At the r²SCAN on HSE06 geometries level, F on O's site next to Y on Zr's site in monoclinic ZrO2 [P21/c] (charge +1, spin 1/2, on the O site with 3 Zr at a mean 2.09 Å, about C1 symmetry, nucleus: Zr with 7 O at 2.05 to 2.28 Å, 2.18 Å from the atom with the most spin) shows a quadrupolar coupling constant of ⁹¹Zr of 18.0 MHz and a Voronoi spin population of the atom of -0.015 electrons.

At the r²SCAN on HSE06 geometries level, the (W$_{\mathrm{Hf}}$ + Ga$_{\mathrm{Hf}}$) complex in ordered Hf$_{0.5}$Zr$_{0.5}$O$_2$ [Pc, #7] (polar orthorhombic phase, Hf and Zr in alternate (001) planes, charge -1, spin 1, about C1 symmetry, nucleus: Zr with 7 O at 2.08 to 2.29 Å, 3.38 Å from the atom with the most spin) (remark: not checked against measurements) shows a quadrupolar coupling constant of ⁹¹Zr of 26.5 MHz.